Simulation summary

Crystal & System & Method & Remark & d_min(Si_ads-Ti_surf) [Å] \\
\hline
trisilylamine adsorbed on bare C54-TiSi2(001) & molecularly adsorbed at 0.64 per nm² & rev-vdW-DF2 & the thin slab distorts; the surface is metastable, as it has a lower form; at best metastable, as a reacted form is lower in r2SCAN+rVV10; a bond of the surface opens & 2.63 \\